Computed values

crystal & space group & system & method & remark & net spin on the atom (in its Voronoi cell) [electrons] \\
\hline
diamond cubic elemental silicon & - & titanium on a lattice site (Ti_{Si}), charge -1, spin 1/2, about D2d symmetry, nucleus: Si with 4 Si at 2.36 Å, 6.66 Å from the atom with the most spin, mean of 8 alike & DD-PBE0 on HSE06 geometries & sensitive to the k-mesh & 0.001 \\
4H-carborundum & #186 & hydrogen-nitrogen pair (H_{i}–N_{C}), 4H polytype, charge +1, spin 1/2, on the quasi-cubic site of C, about Cs symmetry, nucleus: Si with 4 C at 1.88 to 1.91 Å and 1 H at 2.00 Å, 2.0 Å from the atom with the most spin & DD-PBE0 on HSE06 geometries & this charge is never the stable one & 0.013 \\
monoclinic hafnium(IV) oxide & - & nitrogen-nitrogen pair (N_{O}–N_{O}), charge +1, spin 1/2, on the O site with 3 Hf at a mean 2.08 Å and the O site with 3 Hf at a mean 2.08 Å, about C1 symmetry, nucleus: Hf with 6 O at 2.06 to 2.27 Å and 1 N at 2.20 Å, 3.01 Å from the atom with the most spin & DD-PBE0 on HSE06 geometries & - & 0.031 \\
alpha-quartz silicon(IV) oxide & - & fluorine-boron pair (F_{O}–B_{Si}), charge -1, spin 1/2, about C1 symmetry, nucleus: F with 1 B at 1.48 Å, part of the defect, 2.1 Å from the atom with the most spin & r2SCAN on HSE06 geometries & this charge is never the stable one & 0.106 \\